First-principles data

formula; space group; system; method; remark; result
scission of surface-bound Al(CH₃)₃F into surface-bound Al(CH₃)₂F and CH₃ on Pt(111); -; -; RPBE//rev-vdW-DF2; a bond is so stretched that an adsorbate may be little more than its pieces; ETS − EIS, with the adsorbed reactant as initial state 0.19 eV
clean (100) facet of the cubic polymorph of TaN (distorted structure); -; "O atom (in CH3O; bonded to C, and to Ta of the surface) of reacted SiMe3(OMe) (split into C3H9Si (on N) and CH3O (on Ta)), coverage = 0.65/nm2"; RPBE ΔSCF on r2SCAN+rVV10 geometries; "its lab check passed, but had no case like this; the thin slab distorts; the surface is metastable, as it has a lower form; the slab is probably too thin, so it may be 0.4 eV off; other products may be lower"; O 1s core-level binding energy (CLBE, Fermi-level reference, aligned to one measured peak) 531.52 eV
AlN(0001) with 0.75 F per top-layer Al atom; -; "C atom (bonded to 3 H and Ga, and to Al of the surface; C-Ga 2.00 Å, C-surface Al 2.13 Å) of intact adsorbed GaMe3, coverage = 1.00/nm2"; r2SCAN+rVV10; "the slab has an unscreened polarization field; at best metastable, as a reacted form is lower; a bond of the surface opens"; "length of the shortest carbon–hydrogen bond 1.10 Å; maximum bond distance r_max(C–H) 1.11 Å; height z (z = 0 at the top heavy atom of the adsorbate-free surface) 0.4 Å"
Ruddlesden-Popper Sr4Zr3O10; -; (001) film at -2% biaxial strain, space group P21/c, the ideal Ruddlesden-Popper cell's axes a ≤ b; r2SCAN+rVV10; "this method missed its lab check; the Ruddlesden-Popper cell can't hold tilts that may lower it; r2SCAN+rVV10 missed a lab check of how strain shifts anatase's soft mode"; "soft-mode frequency along the a axis 96 1/cm; soft-mode frequency ωs in the b direction 96 1/cm; soft TO mode frequency for E ∥ c 178 1/cm; ratio of the soft-mode dielectric strength to the ionic permittivity along a 0.11; soft-mode dielectric strength normalised to the sum over all polar phonons (E ∥ b) 0.11; soft-mode fraction of the ionic dielectric constant along c 0.14"
a Si vacancy near the interface of Al2O3 on 4H-SiC(0001); -; 5.9 Å into the 4H-SiC from interface 1, the Si face, (0001), of 4H-SiC against Al2O3, at a site bonded to 4 C; DFT-HSE06; "one site in one model; the defect moves or rebonds away from this site; this method missed its lab check"; isotropic C1̄3 HFC of the atom with the most spin, q = 0 63.4 MHz
monolayer of Al₂SeTe₂ adopting the α-In₂Se₃ structure, layer sequence Te–Al–Se–Al–Te from top to bottom; -; fixed-cell uniform switching, beginning with the fourfold-coordinated metal underneath and the sixfold-coordinated one on top, s the path length in the coordinates of every atom; r2SCAN+rVV10; not checked against measurements; "height of the central anion layer above the metals' mean position at s = 0.31 Å 0.39 Å; height of the central anion layer above the metals' mean position at s = 0.6 Å 0.36 Å; height of the central anion layer above the metals' mean position at s = 0.88 Å 0.32 Å; height of the central anion layer above the metals' mean position at s = 1.17 Å 0.26 Å; height of the central anion layer above the metals' mean position at s = 1.46 Å 0.20 Å; height of the central anion layer above the metals' mean position at s = 1.75 Å 0.13 Å"
amorphous SiO₂ with a surface OH density of 4.1 nm⁻²; -; "band of the antisymmetric N-C stretch of CH3 bonded to N (the higher in wavenumber of 2 such; one mode per cell) at the reacting site after the step O-H* + SiMe2(NMe2)2 → O-SiMe(NMe2)2* + CH4, A_cell = 1.5 nm²"; rev-vdW-DF2; "such values missed their lab check in r2SCAN+rVV10; one small patch, and a learned potential made the glass; the product may have lower forms"; harmonic normal-mode frequency 1173 1/cm
SiC; P63mc; interstitial H at the double Shockley stacking fault (6,2) on (0001), 4H polytype, Zhdanov numbers counted towards the Si face, charge +1; PBEsol on rescaled r2SCAN geometries (VASP); "not checked against measurements; a relaxation didn't converge; the roomier sites of the hexagonal layers at the fault's edges weren't tried; uncertain by about 0.01 eV from the potential step across the fault"; segregation energy E_fault − E_far for the lowest site near the polar fault's middle, with E_far taken on the side where the guest's energy is lower 0.017 eV
β-Si₃N₄(0001) surface with 6.0 F and 6.0 NH per nm²; -; "C atom (in C2H6N; bonded to 3 H and N; one of 2 alike) of reacted Zr(NMe2)4 (split into C6H18FN3Zr (with F from the slab, with no bond to the surface) and C2H6N (on Si)), coverage = 0.67/nm2"; HSE06 ΔSCF on r2SCAN+rVV10 geometries; "not checked against measurements; other products may be lower"; C 1s core-level shift (CLS) vs. gas-phase Zr(NMe2)4 C bonded to 3 H and N, mean of 8 alike atoms -0.07 eV
the gas-phase protolysis SiF2I2 + HI → SiFI3 + HF; -; -; r2SCAN-D4//ωB97X-D3(BJ); -; enthalpy of reaction at 298 K 72.8 kJ mol⁻¹
Si dangling bond bonded to two O atoms and one Si atom near the interface between SiO₂ and Si(110); -; 1.4 Å into the amorphous SiO2 from interface 1, total charge 0, reaction: Si-F + H2O → Si-OH + HF; HSE06 + transition-state theory with a kT/h prefactor; "one path at one site in one model; a route with other bond changes is lower; the products have a lower arrangement; not checked against measurements"; "log10 of the ZPE-corrected reverse rate constant in s⁻¹ at 125 °C 4.5; log10 of the ZPE-corrected reverse rate constant in s⁻¹ at 400 °C 8.1"
3/4-ML F-covered GaN(0001) (ML = one F per top Ga); -; ligand transfer F* + Si(CH3)4 → CH3* + SiF(CH3)3, which hands CH3 to a top Ga atom (originally bonded to 3 N and 3 F), A = 1.40 nm² per surface cell; r2SCAN+rVV10; "not checked against measurements; the polar slab has an unscreened field"; energy of the most stable bound configuration located relative to reactants at infinite separation -2.15 eV
SiH₂Cl adsorbed on silicon-terminated Mo₃Si(110) after deposition of 8.9 at./nm² of silicon; -; lateral cell area: 1.35 nm²; RPBE//rev-vdW-DF2; the same calculation in rev-vdW-DF2 missed its lab check on clean surfaces; "formation energy (gas-phase references: SiH₄, HCl, H₂) -0.81 eV; change in adsorbate binding energy from the clean surface (positive = weakened, negative = strengthened) 0.55 eV"
O₂ adsorbed on the (211) surface of iridium precovered with 1.6 hfac per nm²; -; 1.82 nm² cell, hfac: hexafluoroacetylacetonate; rev-vdW-DF2; -; "net adsorbate charge (Bader partitioning of the electron density) -0.70 e; change in surface work function after adsorption 0.01 eV; highest harmonic wavenumber of the adsorbate 588 1/cm"
H interstitial near where HfO₂ meets the (0001) face of GaN; -; z = 0.1 Å into the GaN from interface 2, GaN N face (0001̄) against HfO₂, coordination 1 N (q = +1) and 3 Hf (q = -1); HISS; "one site in one model; includes a wider rearrangement of the stack; not converged with the cell's size; the same calculation in HSE06 missed its lab check"; defect transition level (+1/-1) above EV of GaN 2.74 eV
diamond(111), with one H on each top C atom, after replacing 4.6 H per nm² by Cl; -; reaction H(surface) + 1/2 Cl2(g) → Cl(surface) + 1/2 H2(g), A = 0.88 nm² per surface cell; HSE06//r2SCAN+rVV10; r2SCAN+rVV10 missed its lab check on metals; integral reaction energy at this coverage, averaged from zero coverage -0.03 eV
Zn-Ge co-doped wurtzite GaN with 12.5% Zn and 12.5% Ge on the cation sites; -; zero external stress, random alloy modelled by one Ga₃₆Zn₆Ge₆N₄₈ SQS, no domain walls; r2SCAN+rVV10; not checked against measurements; "stiffness coefficient C11 347 GPa; stiffness coefficient C12 133 GPa; stiffness coefficient C13 97 GPa; stiffness coefficient C33 382 GPa; stiffness coefficient C44 91 GPa"
interstitial O near the interface of amorphous Al2O3 on amorphous In3GaZn2O8; -; 3.4 Å into the amorphous In3GaZn2O8 from interface 2, bonded to 1 In + 1 O + 1 Zn at charge 0, bonded to 1 In + 2 Zn at charge -2, Fermi level at the VBM of amorphous In3GaZn2O8, against O2 molecules; HISS; "one site in one model; not checked against measurements"; "formation energy of the defect with charge q = 0 0.40 eV; formation energy of the defect with charge q = -1 2.87 eV"
a-In-Zn-O (cation ratio In:Zn = 1:2); -; "Zn atom (with a share of the trapped electrons; neighbours O at 1.90 and 2.05 Å; nearest metal Zn at 2.39 Å; 1.72 Å from the defect) at an O vacancy (charge 0; the missing O was bonded to 1 In and 3 Zn; nearest metals Zn at 1.7 Å, Zn at 1.8 Å, In at 2.2 Å, Zn at 2.7 Å and In at 3.0 Å)"; LAK ΔSCF on r2SCAN geometries; "not checked against measurements; a learned potential made the glass; it may ionize in a larger cell; includes a lasting rearrangement of the glass"; Zn 2p XPS binding energy shift vs. the mean over Zn atoms in the defect-free film 0.14 eV
alpha-quartz germania; -; H–vacancy complex (Hᵢ–V_Ge), charge -1, C1 symmetry, local vibrational mode: the 3rd highest of 5, mostly of atoms other than the defect's H and O, in a phonon gap; DFT-r2SCAN; its lab check passed, but had no case like this; harmonic wavenumber shift Δν for ¹⁸O-for-¹⁶O substitution at one oxygen atom 1.02 Å from the defect's hydrogen -34.1 1/cm
the reaction Co(cyclo[C(CHCH3)CHCHCHCH])(EtCp)* → Co(EtCp)* + cyclo[C(CHCH3)CHCHCHCH]* on Si-terminated CoSi2(111) precovered with 16.1 Si per nm²; -; 1.49 nm² cell; RPBE//rev-vdW-DF2; this method puts whole depositions too far uphill; ΔE of reaction with adsorbates at infinite separation -0.92 eV
non-crystalline In–Ga–Zn oxide with [In]:[Ga]:[Zn] = 1:4:1; -; "Ga atom (neighbours O at 1.85, 1.86, 1.86 and 1.89 Å; nearest metal Ga at 3.17 Å; 4.64 Å from the defect) at an O vacancy holding one H (charge 0; as H on metal; the missing O was bonded to 3 Ga; nearest metals Ga at 1.8 Å, Ga at 2.1 Å, Ga at 2.3 Å, Zn at 2.8 Å and Ga at 3.1 Å)"; HSE06 on r2SCAN geometries; "a learned potential made the glass; this form is never the stable one in HSE06"; "l = 0 component of the spin population in the atom's PAW augmentation sphere 0.007 electrons; α minus β p-electron population in the atom's PAW sphere 0.005 electrons; d-orbital spin population in the atom's PAW sphere 0.001 electrons"
gas-phase ligand exchange Sc(MeCp)3 + Al(CH3)3 → Sc(MeCp)2(CH3) + Al(MeCp)(CH3)2; -; -; ωB97M-V//ωB97X-D3(BJ); -; "κ_Eckart (highest TS, 100 °C) 1; κ_Eckart (highest TS, 200 °C) 1; κ_Eckart (highest TS, 300 °C) 1; κ_Eckart (highest TS, 400 °C) 1"
adsorbate-free Co (0001) facet; -; intact adsorbed HNMe2, coverage = 1.19/nm2; r2SCAN on r2SCAN+rVV10 geometries; -; electron work function (EWF) with adsorbate 3.80 eV
Cl on O's site in amorphous Ga-Zn oxide (Ga:Zn = 1:2); -; mean over sites; DD-PBE0; "a learned potential made the glass; not checked against measurements; some of its traps are shallow in r2SCAN, and may ionise in a larger cell"; transition level ε(1+/1-) measured down from the CBM 0.10 eV
monoclinic hafnia; P2₁/c; Cu–Zr complex (Cuᵢ–Zr_Hf), q = -1; DFT-r2SCAN; -; "Bader charge of one Hf atom 3.9 Å from the defect center 2.62 e; Bader charge of one Hf atom 4.0 Å from the defect center 2.65 e; Bader charge of one O atom 4.6 Å from the defect center -1.30 e; Bader charge of one Hf atom 5.0 Å from the defect center 2.63 e"
hydroxylated anatase TiO₂(001) surface with a terminal OH density of 4.7 nm⁻²; -; reaction O-H* + SiCl4 → O-SiCl3* + HCl (first ligand exchange), lateral cell area of 1.28 nm²; HSE06-D3(BJ)//r2SCAN+rVV10; not checked against measurements; reaction energy at the most stable site found, from separated reactants to separated products -0.67 eV
transition state of the gas-phase abstraction Cu(P(CH3)3)(acac) + OH → Cu(P(CH2)(CH3)2)(acac) + H2O; -; "doublet path; acac: acetylacetonate"; ωB97X-D3(BJ); -; "imaginary-mode wavenumber (magnitude) 279 1/cm; copper–oxygen interatomic distance for the additional bond joining the reactants 2.18 Å; Cu–O Mayer BO (additional inter-reactant bond) 0.30; q_Hirshfeld (first reactant fragment) 0.11 e; spin density summed over the first reactant's atoms 0.96"
Cu(100) (clean surface); -; ordered monolayer of the thiol C11H22S (R-SH → RS* + ½ H2, R = undec-10-enyl), surface density 4.51 molecules per nm², 2 in each cell; BEEF-vdW on rev-vdW-DF2 geometries; "this kind of calculation missed its lab check; without the metal adatoms that real thiolates bind; such changes were mostly too negative"; work function shift ΔΦ on coating -1.39 eV
bond scission in MoO(HCl)(NH₂)Cl₃* to give MoO(NH₂)Cl₃* and HCl* on a β-Mo₂N(001) slab terminated by Mo and N atoms; -; -; r2SCAN+rVV10//rev-vdW-DF2; this method puts whole depositions too far uphill; ΔE of reaction with adsorbates at infinite separation -2.01 eV
a-Ga-Zn-O (cation ratio Ga:Zn = 1:1); -; "13 O atoms (those within 4 Å of the defect) at an O vacancy holding one H (charge +1; as H on metal; the missing O was bonded to 1 Ga and 3 Zn; nearest metals Zn at 1.9 Å, Zn at 1.9 Å, Ga at 2.0 Å, Zn at 2.4 Å and Zn at 3.7 Å)"; DFT-r2SCAN; "not checked against measurements; a learned potential made the glass; without the cell's charged background, about 0.2 eV higher per unit of positive charge"; average defect-induced change in the initial-state O 1s binding energy of the same atoms 0.23 eV
the reaction Ru(cymene)(chd)* + O* → Ru(chd)* + cyclo[C(CH(CH3)2)CHCHC(CH3)(O)CHCH]* on Ru(10-11); -; chd: 1,3-cyclohexadiene, cymene: p-cymene; rev-vdW-DF2; "this method missed its lab check; the path may rise further; only an estimate, as no saddle converged"; ΔE‡ from the separately adsorbed reactants 1.68 eV